Computed values

Task: estimate the r2SCAN+SOC result for TaV3WRu (Imm2).
Answer: formation energy -0.21 eV per atom

Task: estimate the TPSS result for MoCu2 (I4/mmm) (remark: doubtful: it includes the strain energy of another functional's geometry).
Answer: formation energy 0.19 eV per atom

Task: estimate the HSE06+D3(BJ) result for LiSe5S3 (P1) (remark: doubtful: it includes the strain energy of another functional's geometry).
Answer: formation energy -0.02 eV per atom

Q: What does r2SCAN give for Ca2Cu2BiAs (P-6m2)?
A: The formation energy is -0.71 eV per atom.

Q: What does LAK give for CaIr2SiGe (I4mm)?
A: The formation energy is -0.86 eV per atom.

Task: estimate the PBEsol result for Ag4Zn2Ge (Cmmm).
Answer: formation energy 0.06 eV per atom

Task: estimate the r2SCAN+D3(BJ)-ATM result for Li4OCl2 (I4/mmm).
Answer: formation energy -2.07 eV per atom

Q: What does rVV10 give for HfMoS3Te (P3m1)?
A: The formation energy is -1.00 eV per atom.